Q: What does PBEsol on HSE06 geometries give for the N-Ti pair ($\mathrm{N_{O}}$–$\mathrm{Ti_{Hf}}$) in ferroelectric orthorhombic hafnium(IV) oxide (charge 0, spin 1/2, on the O site with 3 Hf at a mean 2.10 Å, about C1 symmetry, nucleus: Hf with 6 O at 2.03 to 2.24 Å and 1 N at 2.26 Å, 2.26 Å from the atom with the most spin) (remark: hardly checked against measurements for such a metal; this charge is never the stable one; the electron may be partly the host's own; the isotropic part lacks core polarization)?
A: The isotropic ¹⁷⁷Hf hyperfine coupling a is -13.0 MHz and the axial ¹⁷⁷Hf hyperfine coupling b (A∥ = a + 2b) is -0.26 MHz.